Formula & Space group & Method & Remark & Highest Γ-point phonon frequency [cm-1] \\
\hline
YPt2Ni & P4/mmm & PET-OMat-S (machine-learned potential) & without LO-TO splitting & 207 \\
Pd2AgSn & P4/mmm & PBEsol & without LO-TO splitting & 189 \\